PET-OMat-S (machine-learned potential) run on Ru2CoNiAl4 (P4mm) finished: Hill shear modulus = 95.57 GPa, isotropic Young's modulus in the Voigt–Reuss–Hill (VRH) scheme = 242.7 GPa, elastic stiffness coefficient c11 = 257.6 GPa, elastic stiffness coefficient c12 = 135.5 GPa, elastic stiffness coefficient c13 = 125.3 GPa, elastic stiffness coefficient c33 = 297.1 GPa
PET-OMat-S (machine-learned potential) run on ZrHf₃Si₃Ge (Pm, No. 6) finished: Hill shear modulus = 82.83 GPa, isotropic Young's modulus in the Voigt–Reuss–Hill (VRH) scheme = 207.8 GPa, Poisson's ratio ν_H in the Hill approximation = 0.255, polycrystalline longitudinal sound velocity = 5.216 km s⁻¹, polycrystalline transverse sound velocity = 2.993 km s⁻¹, Debye temperature from elastic wave velocities = 380.6 K
SevenNet-l3i5 (machine-learned potential) run on Sr₂NaAuO₄ (P4/mmm, No. 123) finished: Hill shear modulus = 39.39 GPa, isotropic Young's modulus in the Voigt–Reuss–Hill (VRH) scheme = 99.99 GPa, Poisson's ratio ν_H in the Hill approximation = 0.269, polycrystalline longitudinal sound velocity = 4.500 km s⁻¹, polycrystalline transverse sound velocity = 2.529 km s⁻¹, Debye temperature from elastic wave velocities = 336.2 K
EAM (force field) run on MgPt₈ (I4/mmm, No. 139) finished: Hill shear modulus = 53.51 GPa, isotropic Young's modulus in the Voigt–Reuss–Hill (VRH) scheme = 149.4 GPa, elastic stiffness coefficient c11 = 308.5 GPa, elastic stiffness coefficient c12 = 183.9 GPa, elastic stiffness coefficient c13 = 218.7 GPa, elastic stiffness coefficient c33 = 306.7 GPa
GGA-PBEsol run on Cu3TaS3Te (R3m) finished: Hill shear modulus = 28.14 GPa, isotropic Young's modulus in the Voigt–Reuss–Hill (VRH) scheme = 69.79 GPa, elastic stiffness coefficient c11 = 77.24 GPa, elastic stiffness coefficient c12 = 22.34 GPa, elastic stiffness coefficient c13 = 32.00 GPa
SevenNet-0 (machine-learned potential) run on MgMoN₂ (R3̄m, No. 166), keeping the MgTiN₂ lattice finished: Hill shear modulus = 78.76 GPa, isotropic Young's modulus in the Voigt–Reuss–Hill (VRH) scheme = 216.7 GPa, elastic stiffness coefficient c11 = 359.6 GPa, elastic stiffness coefficient c12 = 212.8 GPa, elastic stiffness coefficient c13 = 266.6 GPa, elastic stiffness coefficient c33 = 443.8 GPa
PET-OMat-S+D3(BJ) (machine-learned potential) run on Hf₄Ni₄TlInSb₂ (I4̄, No. 82) finished: Hill shear modulus = 81.29 GPa, isotropic Young's modulus in the Voigt–Reuss–Hill (VRH) scheme = 203.1 GPa, elastic stiffness coefficient c11 = 259.1 GPa, elastic stiffness coefficient c12 = 72.92 GPa, elastic stiffness coefficient c13 = 73.23 GPa, elastic stiffness coefficient c33 = 258.8 GPa
PET-OMat-S (machine-learned potential) run on SrAgTeBr (P4/nmm, No. 129) finished: Hill shear modulus = 11.51 GPa, isotropic Young's modulus in the Voigt–Reuss–Hill (VRH) scheme = 30.58 GPa, elastic stiffness coefficient c11 = 53.72 GPa, elastic stiffness coefficient c12 = 20.67 GPa, elastic stiffness coefficient c13 = 24.34 GPa, elastic stiffness coefficient c33 = 30.46 GPa
GGA-PBEsol run on AgCdF₃ (Pm3̄m, No. 221) finished: Hill shear modulus = 12.59 GPa, isotropic Young's modulus in the Voigt–Reuss–Hill (VRH) scheme = 35.71 GPa, elastic stiffness coefficient c11 = 135.2 GPa, elastic stiffness coefficient c12 = 40.87 GPa, elastic stiffness coefficient c44 = 2.87 GPa
PET-OMat-S (machine-learned potential) run on antiperovskite Sc₃InN (Pm3̄m, No. 221) finished: Hill shear modulus = 83.42 GPa, isotropic Young's modulus in the Voigt–Reuss–Hill (VRH) scheme = 197.7 GPa, elastic stiffness coefficient c11 = 209.8 GPa, elastic stiffness coefficient c12 = 51.85 GPa, elastic stiffness coefficient c44 = 86.52 GPa, Poisson's ratio ν_H in the Hill approximation = 0.185
GGA-PBEsol run on Cs2ScBr5 (P4/mmm), on the lattice of Cs2ScCl5 finished: Hill shear modulus = 10.84 GPa, isotropic Young's modulus in the Voigt–Reuss–Hill (VRH) scheme = 28.19 GPa, elastic stiffness coefficient c11 = 37.29 GPa, elastic stiffness coefficient c12 = 7.13 GPa, elastic stiffness coefficient c13 = 14.50 GPa
MACE-MPA-0 (machine-learned potential) run on Sr₂AuAsO₆ (C2/m, No. 12) finished: Hill shear modulus = 36.06 GPa, isotropic Young's modulus in the Voigt–Reuss–Hill (VRH) scheme = 95.98 GPa, Poisson's ratio ν_H in the Hill approximation = 0.331, polycrystalline longitudinal sound velocity = 4.681 km s⁻¹, polycrystalline transverse sound velocity = 2.353 km s⁻¹, Debye temperature from elastic wave velocities = 327.1 K
SevenNet-0 (machine-learned potential) run on BaHOI (P6₃mc, No. 186) finished: Hill shear modulus = 9.26 GPa, isotropic Young's modulus in the Voigt–Reuss–Hill (VRH) scheme = 24.55 GPa, elastic stiffness coefficient c11 = 40.57 GPa, elastic stiffness coefficient c12 = 19.63 GPa, elastic stiffness coefficient c13 = 11.17 GPa, elastic stiffness coefficient c33 = 46.12 GPa
PET-MAD-S 1.6 (machine-learned potential) run on Y2Sb (P4/nmm) finished: Hill shear modulus = 34.51 GPa, isotropic Young's modulus in the Voigt–Reuss–Hill (VRH) scheme = 86.68 GPa, elastic stiffness coefficient c11 = 92.81 GPa, elastic stiffness coefficient c12 = 43.57 GPa, elastic stiffness coefficient c13 = 29.62 GPa, elastic stiffness coefficient c33 = 146.0 GPa
PET-OMat-S+D3(BJ) (machine-learned potential) run on Se2I (C2/m) finished: Hill shear modulus = 9.46 GPa, isotropic Young's modulus in the Voigt–Reuss–Hill (VRH) scheme = 24.33 GPa, Poisson's ratio ν_H in the Hill approximation = 0.286
rigid-ion Morse (force field) run on magnesium orthogermanate (I4̄2d, No. 122) finished: Hill shear modulus = 31.61 GPa, isotropic Young's modulus in the Voigt–Reuss–Hill (VRH) scheme = 86.08 GPa, elastic stiffness coefficient c11 = 118.1 GPa, elastic stiffness coefficient c12 = 80.79 GPa, elastic stiffness coefficient c13 = 110.4 GPa, elastic stiffness coefficient c33 = 160.8 GPa [experiment: Mg2GeO4 (spinel, Fd-3m): shear modulus = 110 GPa (single crystal, 298 K)]
MACE-MPA-0 (machine-learned potential) run on Mn₆FeCo₅ (Immm, No. 71) finished: Hill shear modulus = 98.86 GPa, isotropic Young's modulus in the Voigt–Reuss–Hill (VRH) scheme = 248.3 GPa, Poisson's ratio ν_H in the Hill approximation = 0.256, polycrystalline longitudinal sound velocity = 6.150 km s⁻¹, polycrystalline transverse sound velocity = 3.523 km s⁻¹, Debye temperature from elastic wave velocities = 511.6 K
rVV10 run on SiSe2 (P-3m1), on the lattice of SiS2 finished: Hill shear modulus = 41.79 GPa, isotropic Young's modulus in the Voigt–Reuss–Hill (VRH) scheme = 109.3 GPa, elastic stiffness coefficient c11 = 234.2 GPa, elastic stiffness coefficient c12 = 85.48 GPa, elastic stiffness coefficient c13 = 41.23 GPa, elastic stiffness coefficient c33 = 115.4 GPa
PET-OMat-S (machine-learned potential) run on Y3Ag4Al2 (C2/m) finished: Hill shear modulus = 26.33 GPa, isotropic Young's modulus in the Voigt–Reuss–Hill (VRH) scheme = 69.80 GPa, Poisson's ratio ν_H in the Hill approximation = 0.326, polycrystalline longitudinal sound velocity = 4.015 km s⁻¹, polycrystalline transverse sound velocity = 2.042 km s⁻¹, Debye temperature from elastic wave velocities = 243.2 K
SevenNet-0+D3(BJ) (machine-learned potential) run on Cd₄ZnHgSe₆ (P1, No. 1) finished: Hill shear modulus = 11.10 GPa, isotropic Young's modulus in the Voigt–Reuss–Hill (VRH) scheme = 31.02 GPa, Poisson's ratio ν_H in the Hill approximation = 0.398, polycrystalline longitudinal sound velocity = 3.323 km s⁻¹, polycrystalline transverse sound velocity = 1.369 km s⁻¹, Debye temperature from elastic wave velocities = 152.3 K
SevenNet-l3i5 (machine-learned potential) run on perovskite-type SmRh₃B finished: Hill shear modulus = 48.40 GPa, isotropic Young's modulus in the Voigt–Reuss–Hill (VRH) scheme = 133.0 GPa, elastic stiffness coefficient c11 = 260.3 GPa, elastic stiffness coefficient c12 = 132.9 GPa, elastic stiffness coefficient c44 = 40.22 GPa, Poisson's ratio ν_H in the Hill approximation = 0.374
GGA-PBEsol run on Ca₂Sn₄Se₃S₃ (P2/m, No. 10) finished: Hill shear modulus = 31.79 GPa, isotropic Young's modulus in the Voigt–Reuss–Hill (VRH) scheme = 80.52 GPa, Poisson's ratio ν_H in the Hill approximation = 0.266, polycrystalline longitudinal sound velocity = 4.514 km s⁻¹, polycrystalline transverse sound velocity = 2.547 km s⁻¹
r²SCAN+rVV10 run on iron(III) iodide (P3̄1m, No. 162) finished: Hill shear modulus = 8.62 GPa, isotropic Young's modulus in the Voigt–Reuss–Hill (VRH) scheme = 21.55 GPa, elastic stiffness coefficient c11 = 41.10 GPa, elastic stiffness coefficient c12 = 10.42 GPa, elastic stiffness coefficient c13 = 3.02 GPa, elastic stiffness coefficient c33 = 22.54 GPa
GFN1-xTB (tight binding) run on B₃AlP₃As (Pmm2, No. 25) finished: Hill shear modulus = 75.09 GPa, isotropic Young's modulus in the Voigt–Reuss–Hill (VRH) scheme = 188.2 GPa, Poisson's ratio ν_H in the Hill approximation = 0.253, hardness (Vickers, empirical estimate) = 11.34 GPa, polycrystalline longitudinal sound velocity = 8.295 km s⁻¹
PET-OMAD-S (machine-learned potential) run on TaRuGe (P6̄m2, No. 187) finished: Hill shear modulus = 75.35 GPa, isotropic Young's modulus in the Voigt–Reuss–Hill (VRH) scheme = 202.9 GPa, elastic stiffness coefficient c11 = 360.6 GPa, elastic stiffness coefficient c12 = 214.0 GPa, elastic stiffness coefficient c13 = 120.2 GPa, elastic stiffness coefficient c33 = 361.8 GPa
SevenNet-0 (machine-learned potential) run on BaGa (P1̄, No. 2) finished: Hill shear modulus = 6.48 GPa, isotropic Young's modulus in the Voigt–Reuss–Hill (VRH) scheme = 17.54 GPa, Poisson's ratio ν_H in the Hill approximation = 0.354, polycrystalline longitudinal sound velocity = 2.412 km s⁻¹, polycrystalline transverse sound velocity = 1.145 km s⁻¹, Debye temperature from elastic wave velocities = 117.5 K
PET-OMat-S (machine-learned potential) run on Cu3AsTe4 (I-42m) finished: Hill shear modulus = 15.32 GPa, isotropic Young's modulus in the Voigt–Reuss–Hill (VRH) scheme = 41.89 GPa, elastic stiffness coefficient c11 = 68.05 GPa, elastic stiffness coefficient c12 = 46.49 GPa, elastic stiffness coefficient c13 = 45.23 GPa, elastic stiffness coefficient c33 = 63.31 GPa
PET-OMat-S (machine-learned potential) run on Hf2LuCo9 (R-3m) finished: Hill shear modulus = 65.12 GPa, isotropic Young's modulus in the Voigt–Reuss–Hill (VRH) scheme = 170.5 GPa, elastic stiffness coefficient c11 = 236.2 GPa, elastic stiffness coefficient c12 = 116.7 GPa, elastic stiffness coefficient c13 = 92.70 GPa, elastic stiffness coefficient c33 = 264.9 GPa
EAM (force field) run on Co₄Ag (R3̄m, No. 166) finished: Hill shear modulus = 52.96 GPa, isotropic Young's modulus in the Voigt–Reuss–Hill (VRH) scheme = 142.8 GPa, elastic stiffness coefficient c11 = 242.3 GPa, elastic stiffness coefficient c12 = 118.8 GPa, elastic stiffness coefficient c13 = 105.1 GPa, elastic stiffness coefficient c33 = 270.1 GPa
MACE-MPA-0 (machine-learned potential) run on V₈Au (I4/mmm, No. 139) finished: Hill shear modulus = 49.54 GPa, isotropic Young's modulus in the Voigt–Reuss–Hill (VRH) scheme = 135.4 GPa, elastic stiffness coefficient c11 = 244.7 GPa, elastic stiffness coefficient c12 = 129.4 GPa, elastic stiffness coefficient c13 = 129.1 GPa, elastic stiffness coefficient c33 = 251.7 GPa
PET-OMAD-S (machine-learned potential) run on Ca₂Ir₄ZnSi₃ (P4̄m2, No. 115) finished: Hill shear modulus = 52.65 GPa, isotropic Young's modulus in the Voigt–Reuss–Hill (VRH) scheme = 141.9 GPa, elastic stiffness coefficient c11 = 222.3 GPa, elastic stiffness coefficient c12 = 110.8 GPa, elastic stiffness coefficient c13 = 126.8 GPa, elastic stiffness coefficient c33 = 227.2 GPa
PET-OMat-S (machine-learned potential) run on Mo₅Cr₃ (P4/mmm, No. 123) finished: Hill shear modulus = 99.13 GPa, isotropic Young's modulus in the Voigt–Reuss–Hill (VRH) scheme = 260.7 GPa, elastic stiffness coefficient c11 = 409.1 GPa, elastic stiffness coefficient c12 = 140.1 GPa, elastic stiffness coefficient c13 = 149.8 GPa, elastic stiffness coefficient c33 = 415.6 GPa